Computed values

InAl7N8 [Cm], Cd on Al's site, an ordered alloy, on the 2a site with 4 N neighbours at a mean 1.91 Å by DD-RSH-CAM -> minimum Cd–N interatomic distance in charge state +1 2.10 Å, Cd off-site displacement, q = +1 0.13 Å, minimum Cd–N interatomic distance in charge state 0 2.15 Å, Cd off-site displacement, q = 0 0.09 Å, minimum Cd–N interatomic distance in charge state -1 2.18 Å, Cd off-site displacement, q = -1 0.03 Å